[PBEsol on r²SCAN+rVV10 geometries] slab model of the orthorhombic Pca21 ZrO2 (001) surface (free-standing, 6 cation layers), polar axis along c, uptake of 2 HF per face per 27 Å² cell, face polarity as cut (remark: not checked against measurements; the film left that phase as it relaxed, and what it became depends on the search; sensitive to the arrangement of H): vacuum-level shift on going from the negatively to the positively polarised face = 0.00 eV